With r2SCAN, we obtain for Fe2CoPd3 (Cmmm) a V/N of 13.5 A^3/atom.
With r2SCAN, we obtain for SmCrGe3 (P63/mmc) a modulus of the germanium nuclear quadrupole coupling e²Qq/h of 8.40 MHz and a position of the highest-frequency peak in the germanium NQR spectrum of 1.40 MHz.
Calculations on C4H11NO4 (Pca2_1) with r²SCAN+rVV10 yield a C 2p orbital occupancy per atom of 2.7, a normalized first moment of the occupied C 2p projected density of states about the VBM of -5.08 eV, a H 1s orbital occupancy per atom of 0.6, a normalized first moment of the occupied H 1s projected density of states about the VBM of -5.38 eV, an O 2p orbital occupancy per atom of 4.6 and a normalized first moment of the occupied O 2p projected density of states about the VBM of -3.00 eV.
With r2SCAN, we obtain for NiPt (R-3m) a Vzz(Ni) of -2.68 ×10²¹ V/m², a nickel electric field gradient (EFG) asymmetry parameter of 0.00, a modulus of the nickel nuclear quadrupole coupling e²Qq/h of 10.5 MHz and a position of the highest-frequency peak in the nickel NQR spectrum of 5.25 MHz.
Calculations on Sr3Pa2ZrN6 (C2/m) with r2SCAN yield a hyperbolic bandwidth of 0.00 eV and an average interband dielectric loss factor ε″ over the 800–2500 nm band of 6.1.
Calculations on Ta5Cu4Si4 (I4/m) with r2SCAN yield a ΔEf of -0.49 eV atom⁻¹.
With r2SCAN, we obtain for Zr3Pt2Ga4 (C2/m) a ΔEf of -0.87 eV atom⁻¹.
Calculations on Ba3Pt8Ag (R3m) with r2SCAN yield an ε″ (interband, 3 eV) of 11 and an ε″ (interband, 5 eV) of 7.3.
Calculations on monostrontium ruthenate (SrRuO3) (Cmmm) with r2SCAN yield a single-crystal elastic constant C11 of 272 GPa, a single-crystal elastic constant C12 of 64.5 GPa, a single-crystal elastic constant C13 of 85.9 GPa, a single-crystal elastic constant C22 of 284 GPa, a single-crystal elastic constant C23 of 65.3 GPa and a single-crystal elastic constant C33 of 439 GPa.
With r2SCAN, we obtain for YScO2Se (P21/m) a single-crystal elastic constant C46 of -11.8 GPa.
With r²SCAN+U, we obtain for RbLiUBr5 (C2/c) an effective density of states for holes at T = 300 K of 7.4e+20 cm^-3, a VB1–VB2 splitting in the spin channel of the VBM of 0.00 eV and an energy separation between the spin-up and spin-down valence-band maxima of 2.39 eV.
Calculations on La3FeGe2 (Pnma) with r2SCAN yield a V/N of 27.0 A^3/atom.
Calculations on Tl2TeI2Cl4 (I4/m) with r²SCAN+rVV10 shifted to the HSE06 gap yield a no(589 nm) of 2.50 and a refractive index along the c axis at 589 nm of 3.14.
Calculations on spessartine (Mn3Al2Si3O12) with r²SCAN+U yield a net magnetic moment μ of 0.00 μ_B/atom.
With r²SCAN+rVV10, we obtain for UZrS4 (C2/m) a μ_0M_s of 0.15 T and a spin polarization at the Fermi level of 100 %.
With r²SCAN+U, we obtain for SrPaMo2O8 (I-4) an effective density of states for holes at T = 300 K of 6e+20 cm^-3, a VB1–VB2 splitting in the spin channel of the VBM of 0.08 eV and an energy separation between the spin-up and spin-down valence-band maxima of 2.26 eV.
With r2SCAN, we obtain for Ba2RhAuGe (P4/nmm) a bare plasma frequency ωpl of 1.65 eV, a Fermi-surface rms average of vF of 2.05 ×10⁵ m/s, a λ × ρ0 of 41.6 ×10⁻¹⁶ Ω m², a lowest Drude plasma frequency of 1.43 eV, a maximum plasma frequency of 1.75 eV and a product of bulk resistivity and mean free path (ρ0λ) along the optimal axis of 38.5 ×10⁻¹⁶ Ω m².
Calculations on ScAlGe (Pnma) with r2SCAN yield an avg. Bader vol. (Sc) of 12.1 Å3, an avg. Bader vol. (Al) of 12.1 Å3 and an avg. Bader vol. (Ge) of 29.2 Å3.
Calculations on Fe2Ni2Ir5 (C2/m) with r2SCAN yield a computed SOC-corrected band gap of 0.00 eV.
Calculations on CaEu(CN2)Br2 (Cm) with r2SCAN yield a bulk modulus of 44 GPa.
With r2SCAN, we obtain for Ca2LaSbO6 (Pc) a mean Bader charge on calcium atoms of 1.59 e, a mean Bader charge on lanthanum atoms of 2.15 e, a mean Bader charge on antimony atoms of 3.03 e and a mean Bader charge on oxygen atoms of -1.39 e.
Calculations on K3NaZn2Ge2 (Pm) with r2SCAN yield a hole effective mass at 16° from the c axis of 0.59 m0, a hole mass along the b-axis of 1.0 m0 and a mh at 16° to the (100) plane normal of 3.5 m0.
Calculations on Rb3DyTa2O8 (P-3m1) with r2SCAN yield a V/N of 18.8 A^3/atom.
Calculations on Ta5NbSn2 (P-4m2) with r2SCAN yield a single-crystal elastic constant C11 of 306 GPa, a single-crystal elastic constant C12 of 136 GPa, a single-crystal elastic constant C13 of 127 GPa, a single-crystal elastic constant C33 of 298 GPa, a single-crystal elastic constant C44 of 21.1 GPa and a single-crystal elastic constant C66 of 23.8 GPa.